DFT results

gas-phase reaction Sn(NEt2)4 + H2S → Sn(NEt2)3(SH) + HNEt2 / ωB97M-V//PBE0-D3(BJ) (remark: not checked against measurements; the reactants first form a complex; the barrier from the reactants' complex may be much higher) / enthalpy of activation at 298 K (one step, relative to separated reactants) -0.7 kJ/mol / one-step free-energy barrier at T = 298 K and p = 1 bar, measured from the isolated reactants 47 kJ/mol / one-step free-energy barrier at T = 500 K and p = 1 bar, measured from the isolated reactants 80 kJ/mol / one-step free-energy barrier at T = 700 K and p = 1 bar, measured from the isolated reactants 112 kJ/mol
gas-phase reaction AlH2(NEt2) → AlH2(NHEt) + C2H4 / CCSD(T)//PBE0-D3(BJ) (remark: not checked against measurements) / one-step enthalpic barrier at 298 K 313.4 kJ/mol
gas-phase reaction Si(NHiPr)(OMe)3 → Si(NH2)(OMe)3 + propene / CCSD(T)//PBE0-D3(BJ) (remark: not checked against measurements) / one-step enthalpic barrier at 298 K 300.4 kJ/mol
gas-phase reaction BMe2(NMe2) → BHMe2 + MeN=CH2 / r2SCAN-D4//PBE0-D3(BJ) (remark: not checked against measurements) / one-step enthalpic barrier at 298 K 238.4 kJ/mol
gas-phase reaction Ti(tBu)(OMe)3 → TiH(OMe)3 + Me2C=CH2 / CCSD(T)//PBE0-D3(BJ) (remark: not checked against measurements) / one-step enthalpic barrier at 298 K 156.4 kJ/mol
the gas-phase reaction SiF3(OiPr) → SiHF3 + Me2CO / PBE0-D3(BJ) (remark: not checked against measurements) / one-step enthalpic barrier at 298 K 273.7 kJ/mol / molar entropy of activation for one step at 298 K and 1 bar -14 J/(mol K)
silyl-transfer reaction SiH(CH3)3 + Si2H6 → CH3SiH(CH3)SiH3 + SiH3CH3 in the gas phase / CCSD(T)//ωB97X-D3(BJ) (remark: not checked against measurements) / activation enthalpy ΔH‡ at 298 K for the singlet pathway from isolated reactants 357.1 kJ/mol
gas-phase reaction Al(CH3CH(CH2)CH3)Cl2 → AlHCl2 + CH3C(CH2)CH3 / r2SCAN+rVV10//PBE0-D3(BJ) (remark: the same calculation in ωB97M-V missed its lab check on main-group barriers; the saddle lies below the separated products) / enthalpy barrier at 298 K for one step 98.5 kJ/mol